Task: estimate the r2SCAN result for CsPb2Ta3O10 (P4/mmm).
Answer: mean atomic volume 15.1 Å³ per atom

Q: What does r2SCAN+rVV10 give for LuRh₃ (Pm-3m)?
A: The mean atomic volume is 15.5 Å³ per atom.

Task: estimate the r2SCAN result for Mg₃Pb (Pm-3m).
Answer: mean atomic volume 23.1 Å³ per atom

Q: What does BEEF-vdW give for SrZnVN₃ (Cc)?
A: The mean atomic volume is 14.4 Å³ per atom.